Calculated properties

We ran DFT-LDA on RbInZr2O6 (I-42m) (at 4 GPa) and found that its volume is 13 A^3/atom.
When CoAgCu2 (C2/m) is calculated with MACE-MPA-0 (machine-learned potential), the Hill shear modulus is 46.17 GPa, the Hill Young's modulus E_H is 123.8 GPa, the Voigt-Reuss-Hill Poisson ratio ν_VRH is 0.340, the longitudinal sound velocity v_l (polycrystalline) is 4.571 km/s, the polycrystalline shear wave velocity is 2.249 km/s and the Debye temperature from elastic constants is 316.8 K.
When Ge2SbGaTe5 (P3m1) (-1.5% biaxial strain in the (0001) plane) is calculated with rev-vdW-DF2, the average in-plane stress (tensile positive) is -1.086 GPa.
When Cs4CdMn3F12 (R-3m) is calculated with PBE+U, the maximum spin magnetic moment on a single atom is 4.660 Bohr magnetons.